Compound; Space group; System; Functional; Remark; Surface energy [J/m2]
rhombohedral ordered AlP0.5As0.25Sb0.25(11-20) surface; R3m; 4.1 Å film; PBEsol+D3(BJ); doubtful: it includes the strain energy of another functional's geometry; 0.8
hexagonal MoN2Ti(11-20) surface; P-6m2; 7.0 Å film; DFT-PBEsol; -; 1.6
monoclinic BeCd4Se2Te3(010) surface; Cm; 4.3 Å film; DFT-r2SCAN; -; 0.2
ε-Ag3Sn(100) surface; Pmmn; 9.8 Å film; DFT-PBE; -; 0.6
L11 CuNi(10-10) surface; -; 5.0 Å film; MEAM (force field); -; 1.6
Ni3Te2; P21/m; (010) surface, 11.5 Å film; DFT-PBE; -; 0.7
beta-Ge3N4; P63/m; (0001) surface, 7.8 Å film; r2SCAN+D3(BJ); doubtful: it includes the strain energy of another functional's geometry; 2.4
cubic AsB(110) surface; F-43m; 10.1 Å film; DFT-PBE; -; 1.5
rhombohedral CHfNZr(11-20) surface; R3m; 4.9 Å film; DFT-PBEsol; -; 3.5
monoclinic ordered W0.6Mo0.4(100) surface; C2/m; 10.6 Å film; DFT-PBEsol; -; 3.8
Fe2PtNi; C2/m; (010) surface, 4.0 Å film; DFT-PBE; -; 2.0
orthorhombic ordered Ta0.25Nb0.75N(100) surface; Imm2; 4.4 Å film; DFT-PBE; doubtful: it includes the strain energy of another functional's geometry; 2.6